With vdW-DF2, we obtain for Al substituting for Ga (4-fold site) in inverse spinel CuGa2O4 [Imma] (1 in 8) a calculated gap between filled and empty levels of 0.126 eV. With HSE06+D3, we obtain for a 2D sheet of titanium disulfide [P6<sub>3</sub>mc, hexagonal] (3 layers) a mean distance to the nearest neighbour of 2.407 Å, a height between the outermost atoms of 14.84 Å and a mean spacing of the layers of 6.014 Å. Calculations on the (001) facet of CsGaHg<sub>2</sub>Se<sub>4</sub> [I222, orthorhombic] (13.7 Å film) with DFT-LDA (remark: doubtful: it includes the strain energy of another functional's geometry) yield a surface energy of 0.25 J/m2. Calculations on AlAu<sub>2</sub>Cu<sub>4</sub>GaMg<sub>8</sub> [P2/m, monoclinic] with DFT-LDA yield a density of states within about 0.4 eV of the Fermi level of 0.290 states/eV per atom. With r²SCAN, we obtain for a neutral Ni-on-W antisite in Ti2WNi [Fm-3m] (32-atom cell) a mean outward shift of the defect site's first shell of neighbours of -0.020 Å and a largest shift of a host atom of 0.020 Å. Calculations on an Ir<sub>Sr</sub> center in tetragonal perovskite strontium hafnate (1 in 6) with MACE-MPA-0 (machine-learned potential) yield a substitution energy of 9.76 eV. With GGA-PBEsol, we obtain for the (110) facet of Ge<sub>4</sub>IrPt [I4<sub>1</sub>/amd, tetragonal] (6.3 Å film) a surface energy of 1.13 J/m2. With SevenNet-l3i5 (machine-learned potential), we obtain for the (110) facet of rubidium aluminate [I-42d, tetragonal] (15.8 Å film) a surface energy of 1.09 J/m2. With HSE, we obtain for a Cr<sub>Sn</sub> center in A15 SnTa<sub>3</sub> (1 in 8) a density of states within about 0.4 eV of the Fermi level of 0.731 states/eV per atom. With HSE12s, we obtain for a neutral I vacancy (next to 1 Ge and 2 Sr) in a sheet of SrGe2I6 (27-atom cell) (remark: doubtful) an electron affinity of 3.74 eV. With r2SCAN+SOC, we obtain for a Zr<sub>Nb</sub> center (14-fold site) in MoNb<sub>2</sub>Ta<sub>2</sub>W<sub>7</sub> [P3m1, trigonal] (1 in 6) a density of states within about 0.4 eV of the Fermi level of 0.499 states/eV per atom. With MACE-MPA-0 (machine-learned potential), we obtain for the (001) facet of CoCu<sub>5</sub>Y<sub>6</sub> [Immm, orthorhombic] (14.4 Å film) a surface energy of 0.95 J/m2. Calculations on a Sn<sub>Cr</sub> center in CrMoN<sub>4</sub>Ta<sub>2</sub> [P-6m2, hexagonal] (1 in 4) with GGA-PBEsol yield a density of states within about 0.4 eV of the Fermi level of 0.401 states/eV per atom. Calculations on the (001) facet of AsNiZn [P4/nmm, tetragonal] (16.6 Å film) with SevenNet-l3i5 (machine-learned potential) yield a surface energy of 0.46 J/m2. Calculations on a neutral F<sub>i</sub> center in zinc metastannate [R32, rhombohedral] (40-atom cell) with GGA-PBEsol yield a net spin moment of the cell of 1 μB and a largest spin moment on one atom of 0.088 μB. Calculations on a neutral Li interstitial in In7AlP8 [Fmm2] (32-atom cell) with r²SCAN yield a largest shift of a host atom of 0.083 Å. With BEEF-vdW, we obtain for the (110) facet of Cl<sub>6</sub>CsV [F-43m, cubic] (14.2 Å film) an electron affinity of 6.47 eV. Calculations on the (100) surface of Ge11C [C2] (8.1 Å film) with r²SCAN yield a work function of 4.59 eV. Calculations on an Au<sub>Cu</sub> center in BaCu<sub>2</sub>O<sub>2</sub> [I4<sub>1</sub>/amd, tetragonal] (1 in 12) with vdW-DF3-opt1 yield a calculated widest gap near the Fermi level of 1.376 eV and a calculated gap between filled and empty levels of 1.376 eV. With TASK, we obtain for Zr substituting for Au in beta-Ti3Au [Pm-3n] (25% Zr) a density of states within about 0.4 eV of the Fermi level of 1.108 states/eV per atom. Calculations on a neutral As<sub>i</sub> center in AsSi<sub>2</sub>Sr<sub>5</sub> [I4/mcm, tetragonal] (32-atom cell, from the pure elements) with GGA-PBEsol (remark: doubtful: it relaxed to a cell whose proportions differ from the given one's by over 8%) yield a formation energy of -0.61 eV. Calculations on a Co<sub>Ni</sub> center (next to 9 Ni and 3 Pd) in Ni<sub>5</sub>Pd [P-62m, hexagonal] (1 in 30) with GGA-PBEsol yield a density of states within about 0.4 eV of the Fermi level of 1.564 states/eV per atom, a spin polarisation near the Fermi level of -72.12 %, a net spin moment of the cell of 23.75 μB and a largest spin moment on one atom of 1.907 μB. Calculations on a neutral Nb<sub>Pt</sub> center in GeNb<sub>6</sub>Pt [Pm-3, cubic] (32-atom cell) with r²SCAN yield a density of states within about 0.4 eV of the Fermi level of 1.010 states/eV per atom. Calculations on HfS<sub>8</sub>SnTi<sub>2</sub> [P-1, triclinic] with DFT-LDA (remark: doubtful: it includes the strain energy of another functional's geometry) yield an energy of mixing from TiSnS4 and TiHfS4 in the C2/m structure of 17.20 meV/atom.